LDA predicts that AgInSe2 (I4/mcm) (remark: doubtful) has an electronic density of states near the Fermi level (within about 0.2 eV) of 0.031 states/eV per atom.
GGA-PBEsol predicts that Fe2 Ni1 Pt1 (P2/m) (uniaxial strain ∥ [010]: +3%, transverse dimensions constant) has an electronic density of states near the Fermi level (within about 0.2 eV) of 0.985 states/eV per atom, a spin polarisation in the vicinity of the Fermi level of -63.70 % and a largest atomic spin magnetic moment of 2.839 μ_B.
GGA-PBE predicts that Cu3 Ni5 (I4/mmm) has an electronic density of states near the Fermi level (within about 0.2 eV) of 1.229 states/eV per atom, a spin polarisation in the vicinity of the Fermi level of -53.97 % and a largest atomic spin magnetic moment of 0.430 μ_B.
r²SCAN predicts that ordered GaP₀.₅Sb₀.₅ (P3m1) has an electronic density of states near the Fermi level (within about 0.2 eV) of 0.023 states/eV per atom.